Computed values

a 5-layer stack of MoS2 in AbA BcB AbA BaB AbA stacking, sites lettered from the bottom, anions in capitals by rev-vdW-DF2 with spin-orbit coupling (remark: not checked against measurements) => vacuum-aligned CBM at fractional position 0.53 along Γ→K (top-side vacuum reference) -4.594 eV, CBM weight on layer 1 from the bottom 6 %, CBM weight on layer 2 from the bottom 14 %, CBM weight on layer 3 from the bottom 36 %, CBM weight on layer 4 from the bottom 30 %, CBM weight on layer 5 from the bottom 14 %
5-layer-thick WSe2 film stacked AbA-BcB-AbA-BaB-AbA, site letters run upward through the stack, cations lowercase and anions uppercase by r2SCAN+rVV10 (remark: not checked against measurements) => vacuum-aligned CBM at fractional position 0.53 along Γ→K (top-side vacuum reference) -3.828 eV, CBM weight on layer 1 from the bottom 4 %, CBM weight on layer 2 from the bottom 12 %, CBM weight on layer 3 from the bottom 33 %, CBM weight on layer 4 from the bottom 36 %, CBM weight on layer 5 from the bottom 15 %
5-layer stack of BN in Ab Bc Cb Ac Cb stacking, site letters run upward through the stack, cations lowercase and anions uppercase by rev-vdW-DF2 with spin-orbit coupling (remark: not checked against measurements) => M-point conduction-band minimum (CBM) measured from the upper-surface vacuum level -1.799 eV, CBM weight on layer 1 from the bottom 8 %, CBM weight on layer 2 from the bottom 38 %, CBM weight on layer 3 from the bottom 39 %, CBM weight on layer 4 from the bottom 12 %, CBM weight on layer 5 from the bottom 2 %
5-layer stack of WS2 in AbA BcB CaC AcA CaC stacking, site letters run upward through the stack, cations lowercase and anions uppercase by rev-vdW-DF2 with spin-orbit coupling (remark: not checked against measurements) => vacuum-aligned CBM at fractional position 0.53 along Γ→K (top-side vacuum reference) -4.424 eV, CBM weight on layer 1 from the bottom 32 %, CBM weight on layer 2 from the bottom 39 %, CBM weight on layer 3 from the bottom 21 %, CBM weight on layer 4 from the bottom 5 %, CBM weight on layer 5 from the bottom 2 %